Computed values

orthorhombic Cd₃FeSe₄ [Pmm2] by DFT (r2SCAN) → magnetic moment per atom 0.0 μB/atom
monoclinic PrRuO₄ [P2₁/c] by r2SCAN+U (remark: 4f moments left out) → magnetic moment per atom 0.0 μB/atom